Within PBEsol on HSE06 geometries, zinc incorporated on the aluminum sublattice complexed with titanium incorporated on the aluminum sublattice in w-AlN (charge -1, spin 1/2, about Cs symmetry, nucleus: Al with 4 N at 1.84 to 1.90 Å, 3.12 Å from the atom with the most spin, mean of 2 alike) is found to have a quadrupole coupling eQVzz/h of ²⁷Al of 3.18 MHz and a net spin on the atom (in its Voronoi cell) of 0.003 electrons.

A Mo atom (bonded to 2 O at 2.06 to 2.09 Å and 9 Mo at 2.64 to 3.48 Å; bonded to the added O; in the electrode's outer plane) at interstitial O (1.5 Å outside the electrode's outer plane) in a stack of sandwich of m-phase HfO₂(010) between molybdenum (110) slabs (oxygen content raised by 5.6 atoms per nm²) was studied in r²SCAN ΔSCF (remark: atoms' shifts narrowly missed their lab check; one small model of the interface), where its core-level Mo 3d binding-energy shift (relative to the same atom without the defect) equals 0.30 eV.

A random O atom in amorphous In-Zn-O with In:Zn = 1:5 (in the absence of defects) was studied in r²SCAN with a full core hole (remark: such values missed their lab check; a learned potential made the glass), where its onset of the O K-edge absorption (where the cross-section reaches 0.25 Mb, with 1 eV broadening, calibrated to ZnO's measured peak, mean over the 20 sites where it's bonded to 1 In and 3 Zn) equals 531.82 eV, its onset of the O K-edge absorption (where the cross-section reaches 0.25 Mb, with 1 eV broadening, calibrated to ZnO's measured peak, mean over the 16 sites where it's bonded to 4 Zn) equals 532.06 eV, its centroid of the O K-edge absorption (over 528 to 548 eV, with 1 eV broadening, calibrated to ZnO's measured peak, mean over 48 sites) equals 538.57 eV, its centroid of the O K-edge absorption (over 528 to 548 eV, with 1 eV broadening, calibrated to ZnO's measured peak, lowest of 48 sites) equals 538.07 eV, its centroid of the O K-edge absorption (over 528 to 548 eV, with 1 eV broadening, calibrated to ZnO's measured peak, highest of 48 sites) equals 538.96 eV and its scatter (1σ) of the centroid of the O K-edge absorption (over 48 sites) equals 0.20 eV.

Within RPBE on r²SCAN geometries, platinum incorporated on the niobium sublattice in NbN (P6̄m2) (element-rich limits at μi = μi(pure element) or where a vacancy formation energy reaches zero, other compounds neglected) (remark: not checked against measurements) is found to have a solution energy (Nb-rich, Pt from bulk Pt) of 4.32 eV and a solution energy (N-rich, Pt from bulk Pt) of 2.41 eV.

Intact adsorbed C2H4 on (100)-oriented Si₀.₅Ge₀.₅ with a bare surface (tilted dimers, p(2×2) superstructure) (θ = 0.82 nm⁻²) was studied in r²SCAN on r²SCAN+rVV10 geometries (remark: one random arrangement of the alloy), where its shift of the vacuum level by the adsorbate (relative to the adsorbate-free surface) equals -0.33 eV.

Within rev-vdW-DF2, a WSe₂ multilayer of 6 layers in the AbA BcB CaC BcB AbA BcB stacking order (atomic planes listed from the bottom, A/B/C for anions and a/b/c for cations) (remark: not checked against measurements) is found to have a mean electrostatic potential at layer 2's atoms minus layer 1's (from the bottom) of -42.8 mV, a mean electrostatic potential at layer 3's atoms minus layer 2's (from the bottom) of -51.6 mV, a mean electrostatic potential at layer 4's atoms minus layer 3's (from the bottom) of 51.6 mV, a mean electrostatic potential at layer 5's atoms minus layer 4's (from the bottom) of 52.2 mV and a mean electrostatic potential at layer 6's atoms minus layer 5's (from the bottom) of -61.0 mV.

an N vacancy with added 2 H near the interface of pseudomorphic Al0.25Ga0.75N on GaN(0001) (1.6 Å deep in GaN, interface 1, Ga-face (0001) GaN/Al₀.₂₅Ga₀.₇₅N) was studied in TASK (remark: one site in one model; a metastable level in HSE06; the passivant doesn't stay bonded at the defect; its depth differs with its charge; the same calculation in HSE06 missed its lab check), where its transition level above valence band of GaN (+3/+2) equals 1.87 eV.

Within GGA-PBEsol, an ordered alloy with Ti on 1 of 16 Si sites in Si (Fd-3m) (neutral Si15Ti cell of symmetry F-43m, in shear on (111) along [11-2], other stresses relaxed) (remark: the structure may change to another form before the highest stress) is found to have a true shear stress (at 15.8% shear strain) of 3.94 GPa.

Within HSE06 on r²SCAN geometries, a Zn atom (bonded to 3 O; to 4 O without the defect; 3.69 Å from the defect) at an O vacancy holding one H (charge -1; as H on metal; the missing O was bonded to 4 Zn; nearest metals Zn at 1.7 Å, Zn at 1.8 Å, Zn at 2.3 Å, Zn at 3.2 Å and Zn at 3.4 Å) in amorphous In-Zn oxide (In:Zn = 1:2) (remark: such values missed their lab check; a learned potential made the glass; it may ionize in a larger cell; metals trap two of the electrons, and in HSE06 such forms are almost never as stable as charge +1; includes a lasting rearrangement of the glass) is found to have a quadrupole coupling C_Q of ⁶⁷Zn of 45.2 MHz.

Interstitial Al in α-Al2O3 (R-3c) (net spin 1 μB at charge 0 and 0 μB at charge -1, in a metastable form at charge -1) was studied in HSE (remark: a lower electronic state was found; such values missed their lab check), where its emission width at 0 K (hole capture at charge -1) equals 0.58 eV.

chromium at the (112̄3)[11̄00] symmetric tilt grain boundary in hcp ruthenium (1 solute atom per 0.83 nm²) was studied in RPBE (remark: only its sign in r2SCAN was checked against measurements), where its Rice-Wang change in the work of separation per solute atom (negative if embrittling) (solute at its most stable site on either fracture surface) equals -0.08 eV.

The band of the Si-O stretch of O bonded to Hf and Si (mixed with the Hf-O stretch of O bonded to Hf and Si; one mode per cell) at the reacting site before the step O-HfCl3* + H2O2 → O-HfCl2(OOH)* + HCl (earlier: HfCl4 binds at O-H and loses Cl as HCl) on α-cristobalite SiO₂(101) slab bearing 4.9 single silanols (≡Si-OH) per square nanometer of surface (slab model with a cell area of 1.6 nm²) was studied in r²SCAN+rVV10 (remark: not checked against measurements), where its infrared intensity (per cell, field normal to the surface) equals 340 km/mol.

An H atom (of a hydroxyl; nearest O at 0.981 and 1.86 Å; its O has Ga at 1.81 Å (which has 4 O), Ga at 2.06 Å (4 O)) at interstitial H (charge -1; as a hydroxyl; nearest metals Ga at 2.4 Å, Ga at 2.5 Å, Ga at 2.7 Å, Ga at 2.8 Å and In at 3.2 Å) in amorphous In-Ga-O with In:Ga = 1:2 was studied in HSE06 on r²SCAN geometries (remark: such values missed their lab check, which had only other elements; a learned potential made the glass; it may ionize in a larger cell; metals trap two of the electrons, and in HSE06 such forms are almost never as stable as charge +1), where its quadrupole coupling C_Q of ²H equals 0.243 MHz and its field-gradient asymmetry η equals 0.09.

The O atom (of those within 4 Å) whose 1s level changes most at an O vacancy (charge +2) in low-density amorphous InGaZnO₄ (5.24 g/cm³) was studied in LAK ΔSCF on r²SCAN geometries (remark: not checked against measurements; a learned potential made the glass; without the cell's charged background, about 0.2 eV higher per unit of positive charge; some sites aren't minima in HSE06; most sites include a lasting rearrangement of the glass), where its core-level O 1s binding-energy shift (relative to its element's mean in the defect-free film, mean over 35 sites) equals 0.36 eV, its core-level O 1s binding-energy shift (relative to its element's mean in the defect-free film, lowest of 35 sites) equals -1.02 eV, its core-level O 1s binding-energy shift (relative to its element's mean in the defect-free film, highest of 35 sites) equals 1.34 eV and its core-level O 1s binding-energy shift (relative to its element's mean in the defect-free film, mean over the 3 sites where it's bonded to 2 In and 1 Ga) equals 0.74 eV.

Within r²SCAN+rVV10, the reaction NH* → N* + H* (decomposition of an adsorbed fragment; the group's H moves to a surface Ge atom that is bonded to its site) bridging neighbouring atoms of two dimers in one row (Ge and Ge) on otherwise clean Ge(001)-2×1 (2.56 nm² cell) (remark: the surface rearranged as it relaxed) is found to have a zero-point correction to the activation barrier of -0.18 eV and a zero-point correction to the reaction energy of -0.11 eV.

Within r²SCAN+rVV10, polar orthorhombic (Pca21) ZrO2 with C on 1.56% of the anion sites and compensating vacancies on 1.56% of the O sites (stress-free, Zr32CO62 cell, uniform polarization reversal through the tetragonal structure) (remark: this method missed its lab check; real films switch at far lower fields) is found to have an intrinsic coercive field from the path's steepest slope (forward) of 5.8 MV/cm and an intrinsic coercive field from the path's steepest slope (backward) of 5.7 MV/cm.

Within ωB97M-V/C-PCM//B3LYP-D4, hydrolytic Si–O cleavage facilitated by aqueous H₂PO₄⁻ in a SiF₃-OSiH₃ cluster representing SiO₂ (3 additional explicit water molecules, 1 M etchant, associative mechanism) (remark: this method missed its lab check; another of the molecules may react from a side branch more easily) is found to have a Gibbs energy barrier at 25 °C (largest rise from the reactants or any minimum reached first) of 48.7 kJ/mol and a log10 of the Eyring rate per bond in s⁻¹ (25 °C, 1 mol/L of etchant) of 4.3.

An ordered monolayer of the carboxylic acid C19H38O2 (R-COOH → RCOO* + ½ H2, R = octadecyl) on bare (110) surface of RuAl (grafting density 5.32 molecules/nm², 2 per simulation cell) was studied in r²SCAN+rVV10 on rev-vdW-DF2 geometries (remark: not checked against measurements; r2SCAN+rVV10's magnetism here may be an artefact), where its reaction energy per molecule (from the uncoated surface and the gas, negative if favourable) equals -2.93 eV and its work function of the uncoated surface equals 4.81 eV.

An O atom (bonded to 3 In and 1 Ga at 1.90 to 2.34 Å) in amorphous In-Ga oxide (In:Ga = 3:1) (defect-free, quenched sample 6) was studied in r²SCAN (remark: such values missed their lab check; a learned potential made the glass), where its quadrupole coupling C_Q of ¹⁷O equals 1.93 MHz and its field-gradient asymmetry η equals 0.64.

A free-standing 1.28 nm thick (0001) film of WC (P-6m2) (9 atomic layers, both faces W-terminated, with 6.8 Cl atoms/nm² adsorbed in an ordered layer on the top face) was studied in r²SCAN, where its relaxed interlayer spacing (layers 1 and 2 from the top) equals 1.344 Å, its relaxed interlayer spacing (layers 2 and 3 from the top) equals 1.457 Å and its relaxed interlayer spacing (layers 3 and 4 from the top) equals 1.401 Å.

The step along [001] on the (110) surface of Ir (Fm3̄m) (non-reconstructed (430) vicinal slab, 1 ML step height, 9.5 Å terrace width) was studied in GGA-PBEsol (remark: the same calculation in r2SCAN+rVV10 missed its lab check; not converged with the slab's thickness or the k-mesh), where its step formation energy per period equals 309 meV and its step formation energy per length equals 80.5 meV/Å.

Within ωB97M-V//ωB97X-D3(BJ), the formation of Si(CH₃)₃ and CH₄ from SiH(CH₃)₃ and CH₃ via gas-phase abstraction (remark: this method missed its lab check on activation energies) is found to have an activation enthalpy at 298 K (from separated reactants, doublet path) of 37.6 kJ/mol.

Pb on Mg's site in MgZnSe2 (P-4m2) (an ordered alloy) was studied in HSE (remark: spin-orbit coupling matters here, and is left out; the host's gap may be too narrow), where its transition level above valence band (+2/+1) equals 0.71 eV, its transition level below conduction band (+2/+1) equals 2.23 eV, its transition level above valence band (+1/0) equals 1.22 eV and its transition level below conduction band (+1/0) equals 1.72 eV.

A selenium vacancy in sphalerite ZnSe (spin state with total moment 1 μB for defect charge +1 and 0 μB for defect charge 0) was studied in HISS (remark: one charge is never the lowest (negative U); one vibration describes it poorly; such values missed their lab check), where its Huang Rhys factor (charge +1, from the geometry of charge 0) equals 170, its effective phonon energy (charge +1, along the +1/0 configuration coordinate) equals 8 meV, its Huang Rhys factor (charge 0, from the geometry of charge +1) equals 98, its effective phonon energy (charge 0, along the +1/0 configuration coordinate) equals 12 meV and its emission width at 0 K (electron capture at charge +1) equals 0.19 eV.